Si(100)-(2×1), with one H on each dimer atom, etch step Br2(g) → Br (held as an anion, near the surface but with no covalent bond to it) + Br (on a further Si and a further Si), with the surface's Si-Si parted (the first reaction of Br2 near the Si-Si back bond of (*Si)2(*SiH)SiBr), 1.18 nm² cell by HSE06-D3(BJ)//r²SCAN+rVV10 (remark: not checked against measurements) -> reactant adsorption energy (negative if bound) -0.44 eV, energy change on forming the product from the separated reactants -0.05 eV